Computed values

rhombohedral Si$_3$C$_2$ (R3m, No. 160) was studied in r2SCAN+rVV10, where its B$_0$ equals 180 GPa.
tetragonal Zr$_3$TiN$_4$ (I4/mmm, No. 139) was studied in r2SCAN, where its formation energy from the elements equals -1.89 eV per atom.
Within PBEsol, titanium tin carbide MAX phase is found to have an atomic volume of 14.5 A^3/atom.
Within r2SCAN, a tetragonal HfNb$_{14}$O$_{33}$(001) slab (P$\bar{4}$m2, No. 115) is found to have a surface energy of 0.96 J m-2.
Within r2SCAN, cubic Sr$_4$Ta$_3$VO$_{12}$ (Im$\bar{3}$m, No. 229) is found to have a formation energy from the elements of -3.19 eV per atom.
Within G0W0 from r2SCAN, orthorhombic vanadium(V) oxide (Ama2, No. 40) is found to have a computed direct bandgap E$_g$,dir (G0W0 with SOC) of 2.93 eV and a computed G0W0+SOC direct–fundamental gap difference of 0.00 eV.
Within r2SCAN+rVV10, a monoclinic KMoSbO$_5$(121) slab (P2$_1$/c, No. 14) is found to have a surface energy of 0.51 J m-2.
Within r2SCAN, trigonal Ba$_{12}$Hf$_6$Zr$_5$TiO$_{36}$ (P$\bar{3}$m1, No. 164) is found to have an ε$_s$ of 56.2.